{"formula": "CdI2-type SiS2", "sg": "P-3m1", "xc": "vdW-DF3-opt2", "theoretical direct band gap [eV]": 1.93}
{"formula": "KAgO", "sg": "I4/mmm", "xc": "r2SCAN", "theoretical direct band gap [eV]": 2.02}
{"formula": "monoclinic TlCa2IrO6", "sg": "#12", "xc": "HSE06", "theoretical direct band gap [eV]": 1.92, "theoretical SOC-corrected band gap [eV]": 1.68}
{"formula": "tetragonal TmAgW2O8", "sg": "#82", "xc": "HSE06", "remark": "4f levels left out", "theoretical direct band gap [eV]": 4.08}
{"formula": "tetragonal Zn5SeS4", "sg": "#82", "xc": "HSE06+D3", "theoretical direct band gap [eV]": 3.25, "theoretical SOC-corrected band gap [eV]": 3.19, "ρ [g/cm3]": 4.48, "formation energy with respect to competing phases [meV atom⁻¹]": 4}
{"formula": "trigonal BaMg5As4", "sg": "#164", "xc": "r2SCAN", "theoretical direct band gap [eV]": 1.63}
{"formula": "tetragonal CuZn2InSe4", "sg": "#121", "xc": "HSE06", "theoretical direct band gap [eV]": 1.44, "ρ [g/cm3]": 5.40, "formation energy with respect to competing phases [meV atom⁻¹]": 4}
{"formula": "orthorhombic Ca3Ga4O9", "sg": "#35", "xc": "HSE06", "theoretical direct band gap [eV]": 4.43, "theoretical SOC-corrected band gap [eV]": 4.43}